DFT results

Compound	Symmetry	Case	Theory	Remark	Energy of substitution [eV]
PdSi2P3	No. 44	S incorporated on the P sublattice (next to 2 Pd and 2 Si), site fraction 1/15	hybrid DFT (HSE06)	-	0.1
TiPtNiZn	No. 119	Ta incorporated on the Ti sublattice, site fraction 1/8	r2SCAN+SOC	doubtful: it includes the strain energy of another functional's geometry	1.1
C15 TiCo2	-	Ba incorporated on the Ti sublattice, site fraction 1/8	optB86b-vdW	doubtful: it includes the strain energy of another functional's geometry	3.8
Sr2Ir3AgSn4	No. 115	Cd incorporated on the Ag sublattice, site fraction 1/4	BEEF-vdW	doubtful: it includes the strain energy of another functional's geometry	0.3
HfW3Mo4N8	No. 6	Se incorporated on the N sublattice (site 2 of 8), site fraction 1/16	DFT (PBEsol)	-	4.1
Mo2V2S3Se5	P3m1	Bi substituting for V (next to 6 Se), 1 in 6	SevenNet-0 (machine-learned potential)	doubtful: it includes the strain energy of another functional's geometry	2.9
Na2BiSbO4	No. 5	Cl incorporated on the O sublattice (3-fold site), site fraction 1/16	DFT (PBEsol)	-	1.7
ZnGeO3	Pnma	Cd substituting for Zn, 1 in 8	hybrid DFT (HSE06)	doubtful: it includes the strain energy of another functional's geometry	1.1